Compound & Space group & Functional & Remark & Result \\
\hline
HfInF5 & Imm2 & LDA & doubtful: it includes the strain energy of another functional's geometry & E_f -3.25 eV atom⁻¹ \\
Ge5Sn & I-4m2 & r2SCAN+D3(BJ) & - & average volume per atom 24.4 Å3/atom \\